According to PBEsol, γ-WO3 (biaxially strained by +0.5% in the (010) plane) has a mean electron effective mass of 0.41 electron masses. Experiment gives unstrained WO3 (P21/c) an electron mass of 0.9 m_e (298 K, approximate value).